[DFT (r2SCAN)] HfBaAs2O8 [P-3m1]: me* = 0.49 m_0
[OFR2] ScHgCsF6 [P312]: me* = 0.88 m_0
[PBEsol+D3(BJ)] Ga2Si2O7 [C2/m]: me* = 0.38 m_0
[rVV10] C14H18Br2N2Pd [P-1], at 6 GPa: me* = 2.87 m_0